At the PBEsol level, Mn2Co4AlSn (R-3m) (on the lattice of Mn2Co4AlGe) shows a bulk modulus of 277 GPa.
According to PBEsol, Ni5Mg (Cmmm, no. 65) has a bulk modulus of 173 GPa.
According to PET-OMat-S (machine-learned potential), Mo3Cr4 (C2/m, no. 12) has a bulk modulus of 228 GPa.
At the PBEsol level, Rb2RuF6 (P-3m1) shows a bulk modulus of 25 GPa.
At the PET-OMAD-S (machine-learned potential) level, Nb3W2C5 (R-3m, no. 166) shows a bulk modulus of 303 GPa.
At the r2SCAN level, half-Heusler IrNbGe (F-43m, no. 216) shows a bulk modulus of 205 GPa.
According to HSE06, MgSr2Se3 (P-3m1, no. 164) has a bulk modulus of 50 GPa.
At the PET-OMat-S (machine-learned potential) level, MoCrPAs3 (Cm, no. 8) shows a bulk modulus of 125 GPa.